formula  system  functional  remark  result
Si(100)-(2×1):Cl with one Cl per dimer atom  etch step (*Si)2(*SiCl)Si• + HCl(g) → (*Si)2(*SiCl)SiCl + H(g) (the dangling bond taking Cl from HCl), 1.18 nm² surface cell  HSE06-D3(BJ)//r2SCAN+rVV10  its k-points omit Γ, so the gap may be too wide  computed thin-slab bandgap (before the etch step, surface states included) 1.48 eV; E_HOMO (slab, before reaction, vs. vacuum) -6.25 eV; E_LUMO − E_vac of the slab before reaction -4.78 eV; computed post-step slab gap (thin slab, incl. surface states, free of gaseous products) 1.95 eV; slab HOMO energy vs. vacuum after reaction, with any gas-phase product removed -6.54 eV; lowest unoccupied orbital energy ε_LUMO of the slab relative to E_vac (post-step, any volatile product removed) -4.58 eV
amorphous SiO2 slab terminated with OH at an areal density of 4.1 nm⁻²  etch step (*O)3Si(OH) + HCOOH(g) → (*O)2Si(OCHO)(OH) + *OH (HCOOH breaking the Si-O back bond), Si site with initial Si-O bond lengths of 1.59, 1.62, 1.64 and 1.65 Å, cleavage of the 1.62 Å bond, 1.45 nm² surface cell  HSE06-D3(BJ)//r2SCAN+rVV10  one patch of a glass that a learned potential made; one site of one small amorphous model; the surface is metastable, as it has a lower form  computed thin-slab bandgap (before the etch step, surface states included) 7.32 eV; E_HOMO (slab, before reaction, vs. vacuum) -9.09 eV; E_LUMO − E_vac of the slab before reaction -1.78 eV; computed thin-slab band gap including surface states with the products adsorbed 7.23 eV